Simulation summary

formula	symmetry	case	method	remark	result
Cu₂CdTiTe₄	I4̄2m, #121	+0.5% uniaxial strain along [110]	PBE	doubtful	orientationally averaged effective hole mass (harmonic average) 0.466 m_0
ordered In₀.₅Ga₀.₅Se	P3̄m1, #164	-	PBE+D3(BJ)	-	orientationally averaged effective hole mass (harmonic average) 0.139 m_0; isotropic shear modulus μ (Hill approximation) 16.01 GPa; Young's modulus E in the Hill approximation 40.38 GPa; elastic stiffness coefficient c11 73.91 GPa; elastic stiffness coefficient c12 22.40 GPa
In₃PSb₂	I4/mmm, #139	-	PBE	-	ΔHf 0.06 eV/atom
SnGe2SiO8	Imm2	-1.5% biaxial strain in the (100) plane	MACE-MPA-0 (machine-learned potential)	-	volume 9.8 Å³ per atom
Hf₂Zr₃Ti₃Si₈	Pmm2, #25	-	SCAN	-	density of electronic states g(E) within roughly 0.4 eV on either side of the Fermi level 0.461 states/eV per atom
GaAlNAs	P3m1, #156	-2.4% biaxial strain in the (0001) plane	PBEsol	-	length of lattice vector a 3.479 Å; c 6.062 Å; calculated density 4.851 g cm⁻³; avg. NN distance rNN 2.046 Å; shortest N–neighbor distance in the first coordination shell 1.883 Å; distance from nitrogen to the furthest atom in its first coordination sphere 2.082 Å
Ca₂TiMnO₆	P4/mmm, #123	on the lattice of Sr2TiMnO6	LDA	doubtful	density of electronic states g(E) within roughly 0.2 eV on either side of the Fermi level 0.103 states/eV per atom; near-EF spin polarization 89.16 %
alpha-GeSe	Pnma	-1.6% biaxial strain in the (100) plane	rev-vdW-DF2	-	distance from selenium to the furthest atom in its first coordination sphere 2.596 Å; relative change in the (100) interplanar spacing 0.578 %
TlGaSSe	P3m1, #156	-	HSE06	-	theoretical energy gap 0.76 eV
ordered Mg₀.₂₅Zn₀.₇₅S	R3m, #160	-	LDA	-	volume 19.6 Å³ per atom
MoSiAs	P4/nmm	-	MACE-MPA-0 (machine-learned potential)	without LO-TO splitting	top zone-centre optical mode 349 cm-1
CoIr	R3̄m, #166	-	LDA	not the ground state	net magnetic moment μ 0.73 Bohr magnetons per atom